Calculated properties

According to r2SCAN-D4//ωB97X-D3(BJ), MgF(NH2) → Mg(NH2) + F (gas phase) (remark: not checked against measurements) has a bond dissociation energy at 0 K of 5.95 eV.
At the ωB97M-V//ωB97X-D3(BJ) level, the gas-phase dissociation Mo(PhEt)(CO)2 → Mo(PhEt)(CO) + CO (PhEt: ethylbenzene) (remark: not checked against measurements; far from the other functionals) shows a bond dissociation energy at 0 K of 1.88 eV.
According to r2SCAN-D4//ωB97X-D3(BJ), the gas-phase dissociation RhCp(CO)(NMe3) → RhCp(NMe3) + CO (remark: not checked against measurements) has a bond dissociation energy at 0 K of 2.53 eV.
At the ωB97M-V//ωB97X-D3(BJ) level, gas-phase BF2(OH) fragmentation yielding BF2 and OH (remark: not checked against measurements) shows a bond dissociation energy at 0 K of 6.48 eV.
At the B2GP-PLYP-D3(BJ)//ωB97X-D3(BJ) level, the gas-phase dissociation SiMeCl3 → SiMeCl2 + Cl (remark: not checked against measurements) shows a bond dissociation energy at 0 K of 4.73 eV.
At the B2GP-PLYP-D3(BJ)//ωB97X-D3(BJ) level, the gas-phase dissociation Mo(O)H2 → Mo(O)H + H (remark: not checked against measurements) shows a bond dissociation energy at 0 K of 2.92 eV.
At the CCSD(T)//ωB97X-D3(BJ) level, CuClBr → CuCl + Br (gas phase) (remark: not checked against measurements) shows a bond dissociation energy at 0 K of 2.00 eV.
According to PBE0-D3(BJ)//ωB97X-D3(BJ), the gas-phase dissociation Zn(EtCp)2 → Zn(EtCp) + EtCp (remark: not checked against measurements) has a bond dissociation energy at 0 K of 2.47 eV.
According to B2GP-PLYP-D3(BJ)//ωB97X-D3(BJ), the gas-phase dissociation LaCl2(NHMe) → LaCl2 + NHMe (remark: not checked against measurements) has a bond dissociation energy at 0 K of 3.89 eV.
At the B2GP-PLYP-D3(BJ)//ωB97X-D3(BJ) level, the gas-phase dissociation SH(NMe2) → SH + NMe2 (remark: not checked against measurements) shows a bond dissociation energy at 0 K of 2.45 eV.
At the ωB97M-V//ωB97X-D3(BJ) level, RuCl2Br → RuClBr + Cl (gas phase) (remark: not checked against measurements) shows a bond dissociation energy at 0 K of 2.38 eV.
According to ωB97M-V//ωB97X-D3(BJ), SiCl3(NSi2H6) → SiCl2(NSi2H6) + Cl (gas phase) (remark: not checked against measurements) has a bond dissociation energy at 0 K of 4.86 eV.
At the ωB97M-V//ωB97X-D3(BJ) level, Zr(O)H → ZrO + H (gas phase) (remark: not checked against measurements; a ground state's spin is unsure; spin-contaminated) shows a bond dissociation energy at 0 K of 2.77 eV.
According to ωB97M-V//ωB97X-D3(BJ), the fragmentation of CaBr into calcium and bromine atoms in the vapor phase (remark: not checked against measurements) has a bond dissociation energy at 0 K of 3.36 eV.
According to B2GP-PLYP-D3(BJ)//ωB97X-D3(BJ), the gas-phase dissociation InMe(iBu) → InMe + iBu (remark: not checked against measurements) has a bond dissociation energy at 0 K of 0.92 eV.
According to PBE0-D3(BJ)//ωB97X-D3(BJ), CuCl(C2H4) → Cu(C2H4) + Cl (gas phase) (remark: not checked against measurements) has a bond dissociation energy at 0 K of 5.08 eV.
According to B2GP-PLYP-D3(BJ)//ωB97X-D3(BJ), the gas-phase dissociation BH2(OiPr) → BH(OiPr) + H (remark: not checked against measurements) has a bond dissociation energy at 0 K of 4.35 eV.
According to CCSD(T)//ωB97X-D3(BJ), the gas-phase dissociation RhH(CO)3 → RhH(CO)2 + CO (remark: not checked against measurements) has a bond dissociation energy at 0 K of 1.45 eV.
At the r2SCAN-D4//ωB97X-D3(BJ) level, the gas-phase dissociation Co(EtCp)2 → Co(EtCp) + EtCp (remark: not checked against measurements) shows a bond dissociation energy at 0 K of 4.05 eV.
At the r2SCAN-D4//ωB97X-D3(BJ) level, the gas-phase dissociation Ru(chd)(CO)3 → Ru(chd)(CO)2 + CO (chd: 1,3-cyclohexadiene) (remark: not checked against measurements) shows a bond dissociation energy at 0 K of 1.86 eV.
At the ωB97M-V//ωB97X-D3(BJ) level, the gas-phase dissociation ZrCl4(PMe3) → ZrCl3(PMe3) + Cl (remark: not checked against measurements) shows a bond dissociation energy at 0 K of 4.64 eV.
According to ωB97M-V//ωB97X-D3(BJ), GeClBr3 → GeClBr2 + Br (gas phase) (remark: not checked against measurements) has a bond dissociation energy at 0 K of 3.01 eV.
According to CCSD(T)//ωB97X-D3(BJ), the gas-phase dissociation SiMe3(SH) → SiMe2(SH) + CH3 (remark: not checked against measurements) has a bond dissociation energy at 0 K of 3.88 eV.
At the B2GP-PLYP-D3(BJ)//ωB97X-D3(BJ) level, the gas-phase dissociation MoCpMe2 → MoCpMe + CH3 (remark: not checked against measurements; a ground state's spin is unsure) shows a bond dissociation energy at 0 K of 2.24 eV.
According to PBE0-D3(BJ)//ωB97X-D3(BJ), the gas-phase dissociation HfCl2(OiPr) → HfCl(OiPr) + Cl (remark: not checked against measurements; the spin-orbit correction may lower a closed shell slightly too much) has a bond dissociation energy at 0 K of 5.27 eV.
According to ωB97M-V//ωB97X-D3(BJ), the gas-phase dissociation Ni(OMe)2 → Ni(OMe) + OCH3 (remark: not checked against measurements; unsure, as CCSD(T) disagrees) has a bond dissociation energy at 0 K of 3.57 eV.
At the ωB97M-V//ωB97X-D3(BJ) level, SnF2(OH) → SnF(OH) + F (gas phase) (remark: not checked against measurements) shows a bond dissociation energy at 0 K of 2.68 eV.
At the r2SCAN-D4//ωB97X-D3(BJ) level, the gas-phase dissociation InMe(NH2)2 → In(NH2)2 + CH3 (remark: not checked against measurements) shows a bond dissociation energy at 0 K of 2.40 eV.
According to PBE0-D3(BJ)//ωB97X-D3(BJ), the gas-phase dissociation AlHMe2 → AlMe2 + H (remark: not checked against measurements) has a bond dissociation energy at 0 K of 3.41 eV.
According to PBE0-D3(BJ)//ωB97X-D3(BJ), gas-phase IrF(NH2) fragmentation yielding IrF and NH2 (remark: not checked against measurements; includes a large, rough spin-orbit shift; a ground state's spin is unsure) has a bond dissociation energy at 0 K of 3.73 eV.
According to r2SCAN-D4//ωB97X-D3(BJ), the gas-phase dissociation CH2=CHCN → C2H3 + CN (parent molecule: acrylonitrile) (remark: not checked against measurements) has a bond dissociation energy at 0 K of 5.50 eV.
According to B2GP-PLYP-D3(BJ)//ωB97X-D3(BJ), the gas-phase dissociation GaMe(NMe2) → Ga(NMe2) + CH3 (remark: not checked against measurements) has a bond dissociation energy at 0 K of 1.06 eV.